the reaction Ru(cymene)(chd)* → Ru(cymene)* + chd* on Ru(0001) precovered with 5.7 CO per nm², 1.59 nm² cell, chd: 1,3-cyclohexadiene, cymene: p-cymene | optB88-vdW//rev-vdW-DF2 (remark: the same calculation in rev-vdW-DF2 missed its lab check on clean surfaces' barriers; the barrier may be too high, as the path starts above the reactants' lowest state; the path may rise further; only an estimate, as no saddle converged) | energy barrier for the surface reaction from the adsorbed initial state 1.67 eV